DFT results

According to PBEsol+D3, Mg4S2TeSe in R3m (2 + 2 superlattice) (remark: doubtful: it includes the strain energy of another functional's geometry) has a formation energy of -1.22 eV/atom.

At the DFT (PBEsol) level, HgPbO3 in R-3c shows a formation energy of -0.67 eV/atom.

At the PET-OMat-S (machine-learned potential) level, HfZrGeSiS2 in Pmm2 (1 + 1 superlattice) shows a formation energy of -1.14 eV/atom.

According to PET-MAD-S 1.6 (machine-learned potential), Ta2MoWCN in P2/m (2 + 2 superlattice) has a formation energy of -0.51 eV/atom.

According to DFT (PBE), Ti2CoRuPt2Cu2 in Pmmm (2 + 2 superlattice) (remark: doubtful: it includes the strain energy of another functional's geometry) has a formation energy of -0.46 eV/atom.

At the PBE+D3(BJ) level, Re2Mo2S2Se5Te in P3m1 (2 + 2 superlattice) shows a formation energy of -0.41 eV/atom.

According to DFT (PBE), Hf2MoWN4 in P-6m2 (2 + 2 superlattice) has a formation energy of -0.81 eV/atom.

According to DFT (PBE), YTaGe2 in Pmc2_1 (remark: doubtful: it includes the strain energy of another functional's geometry) has a formation energy of -0.39 eV/atom.

At the DFT-LDA level, Mo2As2O in R-3m shows a formation energy of -0.25 eV/atom.

According to MACE-MPA-0 (machine-learned potential), Cd2MgZnS2Se2 in P3m1 (1 + 1 superlattice) has a formation energy of -0.83 eV/atom.

According to DFT (PBE), ScAg2Al in Fm-3m (remark: doubtful: it includes the strain energy of another functional's geometry) has a formation energy of -0.33 eV/atom.

According to PET-OMat-S (machine-learned potential), Ga4PAsBiSb in Cm (1 + 1 superlattice) has a formation energy of -0.14 eV/atom.